First-principles data

| crystal | system | functional | remark | infrared intensity (per cell, field normal to the surface) [km/mol] |
|---|---|---|---|---|
| OH-terminated amorphous SiO2 (4.1 OH nm⁻²) | band of the O-C stretch of CH3 bonded to O (mixed with the Si-O stretch of O bonded to C and Si; 3 modes per cell) at the reacting site after the step O-H* + Si(nPr)(OMe)3 → O-Si(OMe)3* + C3H8, 1.5 nm² cell | rev-vdW-DF2 | not checked against measurements; one small patch, and a learned potential made the glass; the product may have lower forms | 250 |